Simulation summary

At the PET-OMat-S (machine-learned potential) level, the (110) surface plane of strontium lead sulfide Sr4PbS5 (space group I4/m) (film thickness 6.7 Å) shows a surface energy of 0.63 J/m2.
At the GGA-PBEsol level, the (110) surface of ScRhCoIn (space group F-43m) (11.0 Å film) shows a surface energy of 1.74 J/m2.